DFT results

* Ru65Mo35 in the amorphous state, formed by rapid cooling of the melt: PBEsol (remark: a learned potential made the glass) density of states at the Fermi level 0.92 states/(eV atom)
* baddeleyite (zirconium(IV) oxide), Sr_Zr-Cl_O pair, charge -2, spin 1/2, on the O site with 3 Zr at a mean 2.09 Å, about C1 symmetry, nucleus: Cl with 2 Zr at 2.45 to 2.49 Å, 2 O at 2.60 to 2.68 Å and 1 Sr at 2.74 Å, part of the defect, 2.49 Å from the atom with the most spin: HSE06 (remark: the isotropic part lacks core polarization; in a test radical the isotropic part was over 25% off the all-electron value) ³⁵Cl isotropic hyperfine coupling constant -2.31 MHz, anisotropic ³⁵Cl hyperfine parameter b (A∥ = a + 2b) 0.40 MHz
* amorphous Si3N4 with 4.3 NH2 and 4.3 NH per nm², band of the N-H stretch of NH bonded to two Si (one mode per cell) at the reacting site before the step N-H* + Hf(NMe2)4 → N-Hf(NMe2)3* + HNMe2, 1.2 nm² cell: r2SCAN+rVV10 (remark: not checked against measurements; one small patch, and a learned potential made the glass) infrared band strength per cell for out-of-plane polarisation 4.8 km/mol
* amorphous gallium-zinc oxide (1:2 Ga:Zn), Zn atom (bonded to 4 O; 3.21 Å from the defect) at an O vacancy (charge +2; the missing O was bonded to 4 Zn; nearest metals Zn at 2.4 Å, Zn at 2.5 Å, Zn at 2.7 Å, Zn at 2.8 Å and Zn at 3.2 Å): r²SCAN (remark: such values missed their lab check; a learned potential made the glass; the sign means little, as η is near 1) ⁶⁷Zn NMR quadrupolar coupling parameter C_Q -26.5 MHz, quadrupolar asymmetry 1
* AlN(10-10), with one NH2 on each top Al and one H on each top N, reaction N-H* + N-AlCl2* → (N)2AlCl* + HCl (later ligand exchange; following N-H* + AlCl3 → N-AlCl2* + HCl; the grafted Al is bonded to one N and two NH2 of the surface), 0.93 nm² cell: r2SCAN+rVV10 (remark: this method missed its lab check on barriers; may be largely strain; other bonds change too; the path ends above the lowest product, and the step's own rise may be far lower; the saddle may be that of another motion) overall energy barrier including desorption (largest rise from any state to a later one) 3.19 eV
* the aqueous cleavage of the Si-O bond of Si(CH3)2(OH)-OSiH3 (a cluster model of a low-k organosilicate) by HF with H3PO4, 3 further explicit waters, etchant at 1 mol/L, its parts already together, associative path: r2SCAN-D4/SMD//B3LYP-D4 (remark: this method missed its lab check) Gibbs free energy of the reactant complex relative to the separated reactants at 25 °C 8.2 kJ/mol, free energy of activation from the separated reactants to the first transition state at 25 °C (Si–F bond formation with 2 hydrogen transfers) 62.8 kJ/mol, Gibbs free energy change for forming the intermediate adduct from the separated reactants at 25 °C 51.1 kJ/mol, free energy at 25 °C of the transition state TS2 for Si–O cleavage with 2-fold H transfer relative to the reactants at infinite separation 59.5 kJ/mol, G_rel of the product complex (25 °C, reference: infinitely separated reactants) 0.4 kJ/mol
* amorphous phase of CaMgSi2O6, reaction Ca-O + HF → Ca-F + H-O of one molecule with one Ca-O bond, one reaction site selected for a low transition state, bond length 2.31 Å, 6 O on the attacked Ca, 1 Si and 2 Ca on the leaving O, angles to that bond at O of 108° and 132°: PBE0-D3(BJ) on r2SCAN+rVV10 geometries (remark: a learned potential made the glass) theoretical Eg(Γ) before the molecule arrives 6.39 eV
* wurtzite ZnO with Cd on 25% of the cation sites, (0001) film at 0% biaxial strain, one quasi-random Zn36Cd12O48 cell: r2SCAN+rVV10 (remark: not checked against measurements) stiffened longitudinal acoustic velocity along c 5.82 km/s
* rhombohedral IGZO in R3m, Fe_i, ordered structure, charge state +3, 5 unpaired electrons, free-carrier scattering neglected, defect concentration 1 × 10²⁰ cm⁻³: r2SCAN + T-matrix and Boltzmann transport (remark: this method missed its lab check on dopants that give free carriers; the defect's scattering is probably a little low; leaves out scattering by the defect's spin or reorientation; the real, disordered material conducts heat much less well) κph(300 K) along c 12.9 W/m-K
* amorphous In-Ga-Zn oxide (In:Ga:Zn = 1:1:2), O atom (neighbours Ga at 1.79 Å (which has 4 O), Zn at 1.97 Å (4 O), In at 2.06 Å (5 O); 2.7 Å from the defect) at an O vacancy (charge +2; the missing O was bonded to 2 Ga and 1 Zn; nearest metals Zn at 2.6 Å, Ga at 2.9 Å, Ga at 3.0 Å, Zn at 3.1 Å and Zn at 3.2 Å): r2SCAN with half a core hole (remark: such values missed their lab check; a learned potential made the glass; includes a lasting rearrangement of the glass) O K-edge XAS onset shift vs. the same atom in the defect-free structure -0.05 eV, shift in the center of gravity of the O K-edge absorption relative to the same atom without the defect -0.18 eV
* elemental silicon, Te_Si-C_Si pair, charge +1, spin 1/2, about C3v symmetry, nucleus: Si with 4 Si at 2.35 to 2.36 Å, 3.35 Å from the atom with the most spin, mean of 3 alike: HSE06 (remark: sensitive to the k-mesh; the isotropic part lacks core polarization) smallest-magnitude principal value of the ²⁹Si hyperfine tensor -23.9 MHz, intermediate-magnitude principal value of the ²⁹Si hyperfine tensor -24.8 MHz, ²⁹Si HF tensor principal value Aii (largest in magnitude) -36.3 MHz
* amorphous GeSe, reaction Ge-Ge + NH3 → Ge-NH2 + H-Ge of one molecule with one Ge-Ge bond, at one 2.6 Å bond picked as typical, with the attacked Ge bonded to 3 Se and 1 Ge, and the leaving Ge to 2 Se and 1 Ge at angles of 94° and 103° to the bond: transition-state theory on r2SCAN+rVV10 (remark: not checked against measurements; a learned potential made the glass; other bonds change too; the attacked bond doesn't fully break; no tunnelling or back reaction) log₁₀ k_eff (effective rate per bond in s⁻¹, equilibrium with 1 bar gas, 400 °C) -11.5, log₁₀ k_eff (effective rate per bond in s⁻¹, equilibrium with 1 bar gas, 900 °C) -4.3
* amorphous InGaZnO_x (In/Ga/Zn molar ratio 2/1/1), O atom (bonded to 3 In and 1 Ga; 3.71 Å from the defect) at interstitial H (charge -1; as H on metal; nearest metals In at 1.8 Å, Ga at 1.9 Å, Ga at 2.7 Å, Ga at 3.2 Å and In at 3.2 Å): r²SCAN (remark: such values missed their lab check; a learned potential made the glass; the structure isn't a minimum in HSE06; usually not the lowest form at this charge; includes a lasting rearrangement of the glass) C_Q(¹⁷O) 1.69 MHz, quadrupolar asymmetry 0.23
* amorphous InGaZnO_x (In/Ga/Zn molar ratio 2/1/3), O atom (neighbours Zn at 1.92 Å (which has 4 O), Zn at 1.94 Å (4 O), Zn at 1.97 Å (5 O), Zn at 1.98 Å (4 O)), quenched sample no. 7, free of defects, convolved with a 1 eV broadening function, energies calibrated on the observed peak of ZnO: LAK with a full core hole on r2SCAN geometries (remark: not checked against measurements; a learned potential made the glass) O K-edge XAS peak cross-section (1st of 3 peaks) 0.70 Mb, σ_abs at O K-edge peak 2 of 3 0.92 Mb, O K-edge absorption cross section at the 3rd of 3 peaks 0.82 Mb
* the gas-phase reaction [LiMe]2 → 2 LiMe: PBE0-D3(BJ) entropy of reaction at 298 K and 1 bar 113 J/(mol K)
* amorphous indium-gallium oxide (1:5 In:Ga), O atom (bonded to 1 In and 2 Ga; 2.77 Å from the defect) at interstitial H (charge +1; as a hydroxyl; nearest metals Ga at 2.5 Å, In at 2.6 Å, Ga at 2.6 Å, Ga at 2.7 Å and In at 2.8 Å): r²SCAN (remark: such values missed their lab check; a learned potential made the glass) C_Q(¹⁷O) 5.09 MHz, quadrupolar asymmetry 0.21
* initially bare tetragonal SrTiO3(001), TiO2-ended, after replacing 0.8 O per nm² by 2 Cl each, reaction O(surface) + Cl2(g) → 2 Cl(surface) + 1/2 O2(g), 1.21 nm² cell: rev-vdW-DF2//r2SCAN+rVV10 (remark: not checked against measurements) average ΔE of reaction over the coverage range from zero to the present coverage -1.19 eV
* single Pd adatom on diamond(111) with one H on each top C atom: transition-state theory on rev-vdW-DF2 with r2SCAN+rVV10's prefactor (remark: the same calculation in r2SCAN+rVV10 missed its lab check on barriers; only a scale, as the barrier is under 3 kT) single-path hopping rate in the most favorable direction at 25 °C 1.8e+11 s⁻¹, single-path hopping rate in the most favorable direction at 100 °C 2.5e+11 s⁻¹, single-path hopping rate in the most favorable direction at 250 °C 3.7e+11 s⁻¹, single-path hopping rate in the most favorable direction at 400 °C 4.6e+11 s⁻¹
* (101)-oriented α-cristobalite SiO2 with a single-silanol surface concentration of 4.9 × 10¹⁴ cm⁻², N atom (in C4H11N2Sb; bonded to 2 C and Sb; accepting an H bond from O) of the adsorbed product of the step O-Sb(NMe2)2* + H → O-Sb(NMe2)(NMeCH2)* + H2 (earlier: Sb(NMe2)3 binds at O-H and loses NMe2 as HNMe2), adsorbate coverage of 0.61 per nm²: r2SCAN ΔSCF on r2SCAN+rVV10 geometries (remark: not checked against measurements; the product may have lower forms) initial-state part of the N 1s shift (relative to N bonded to 2 C and Sb in gaseous Sb(NMe2)3) 1.40 eV
* Ba-Mo co-doped m-HfO2 (P21/c), 6.25 cat% Ba and 6.25 cat% Mo, stress-free, Hf28Ba2Mo2O64 SQS supercell, one configuration: r2SCAN+rVV10 (remark: not checked against measurements) ΔE vs. Pca2_1 -17.2 meV per formula unit
* CH4 adsorbed on Al-terminated D023-ZrAl3(110): optB88-vdW//rev-vdW-DF2 (remark: the same calculation in rev-vdW-DF2 missed its lab check) ΔE_ads (negative for stable adsorption) -0.16 eV
* the fourth transition state in the aqueous cleavage of the Si-Si bond of SiF3-SiH2OH (a cluster model of silicon) by HF2⁻, 3 further explicit waters, etchant at 1 mol/L, associative path; at this point: Si-O forms: B3LYP-D4/C-PCM Si–Si distance to the leaving group 5.181 angstrom, imaginary frequency (absolute value) 74 cm⁻¹, Si-O distance (forming bond) 3.019 angstrom, angle θ between the incipient bond and the bond to the leaving group (LG) 44 °
* the reaction Pt(CH2CHCH2)2* → Pt(CH2CHCH2)(CH2CHCH)* + H* on Si-terminated PtSi(011) (axes b < a < c) precovered with 2.5 H per nm², 1.58 nm² cell: harmonic transition-state theory on optB88-vdW//rev-vdW-DF2 (remark: the same calculation in rev-vdW-DF2 missed its lab check on clean surfaces' barriers; the barrier may be too low, as DFT didn't follow the whole path; may be too fast, as any rise to the separated fragments isn't counted) 200 °C forward rate constant, log10(k/s⁻¹) 4.3, 300 °C forward rate constant, log10(k/s⁻¹) 5.8, 400 °C forward rate constant, log10(k/s⁻¹) 6.9, log10 of the reactive sticking probability at 300 °C, assuming no blocking by the layer 0.0
* Al_Ru at the Σ3 (112)[1-10] STGB in CsCl-type RuAl, substituting on the most compressed Ru site, one antisite atom per 0.87 nm²: r²SCAN (remark: not checked against measurements; the host has moments that may be an artifact) bulk-to-segregation-site energy difference for the solute, substitutional in bulk RuAl as reference (negative = exothermic segregation) 0.43 eV
* A-type lanthanum sesquioxide, lanthanum-site vanadium, charge +1, spin 1/2, about Cs symmetry, nucleus: O with 1 V at 1.77 Å and 3 La at 2.61 to 2.72 Å, 1.77 Å from the atom with the most spin, mean of 2 alike: PBEsol on HSE06 geometries a_iso(¹⁷O) 3.49 MHz, A_dip(¹⁷O) (A∥ = A_iso + 2A_dip) -2.04 MHz, ¹⁷O nuclear quadrupole coupling e²Qq/h 0.81 MHz, integrated spin magnetization in the atom's Voronoi volume -0.010 electrons
* short-circuited Mo(110)/Hf0.5Zr0.5O2(001)/Mo(110) capacitor with a polar Pca2_1 film, 8 cation planes thick, ordered alloy, bcc Mo strained to fit the film, abrupt single-domain model, polarization counted from cubic fluorite, polarized from bottom to top, with one O vacancy between cation planes 7 and 8 from the bottom, on a site that is threefold in the bulk, one per 79 Å², neutral cell: PBEsol on r2SCAN+rVV10 geometries (remark: not checked against measurements) ΔE_vac (ref. O2, 0 K, uncorrected) 5.67 eV
* Al(CH3)2Cl on Al/Ni-terminated NiAl(110) with 3.2 preadsorbed PF3 per nm², 0.94 nm² of surface per periodic cell: rev-vdW-DF2 (remark: it may split as it lands) q_Bader(ads) -0.09 e, adsorbate-induced work function change 0.03 eV, highest harmonic wavenumber of the adsorbate 3075 cm⁻¹
* amorphous indium-gallium oxide (3:1 In:Ga), O atom (bonded to 3 In; 2.97 Å from the defect) at interstitial H (charge -1; as H on metal; nearest metals In at 1.9 Å, In at 1.9 Å, In at 2.4 Å, In at 3.1 Å and In at 3.2 Å): r²SCAN (remark: such values missed their lab check; a learned potential made the glass; usually not the lowest form at this charge) C_Q(¹⁷O) 4.80 MHz, quadrupolar asymmetry 0.74
* diffusion of the pair of substitutional Cl and a vacancy on Si sites along the coincidence interface of C54 TiSi2(001) with Si-terminated 3C-SiC(111), coincidence cell of 3:7 surface cells, in-plane misorientation 10.7°, SiC slab strained by 1.6% and 1%, a axis shortest and c axis longest: RPBE (remark: the same calculation in r2SCAN missed its lab check; an idealized interface) E_seg relative to the same defect in bulk TiSi2 (negative = bound) -2.79 eV
* clean (10-10) facet of GaN, etch step CCl4(g) → CCl3 (on 2 Ga) + Cl (on 1 Ga), where the CCl3 is held only through its Cl, with no bond from its C to the surface (CCl4 breaking its C-Cl bond), computational cell spanning 0.99 nm² in the surface plane: r2SCAN+rVV10 (remark: a far lower form of the product probably exists; the path was followed in a higher electronic state; charges from the smooth valence density) total Bader charge Q of the gas-derived atoms in the adsorbed-product structure -0.57 e
* interstitial O near the interfaces of the HfO2/SiO2/Si(110) structure, amorphous SiO2 side, 1.1 Å from Si/SiO2 interface 1 at the upper Si(110) face, 0 charge state bonded to 2 Si, -2 state to 2 Si: HISS (remark: one site in one model; a metastable level in HSE06; its rebonding leaves an atom further out short of a bond; the same calculation in HSE06 missed its lab check) thermodynamic transition level ε(-1/-2) relative to the Si valence band maximum 0.87 eV
* substitutional N on the O site near the interface of Al2SiO5 on GaN(0001), a-Al2SiO5 on Ga-face GaN(0001), interface 1, 0.8 Å into the a-Al2SiO5, 2 Al + 1 Ga neighbours: TASK (remark: one site in one model; the same calculation in HSE06 missed its lab check) (0/-1) charge transition level above the VBM of GaN 1.67 eV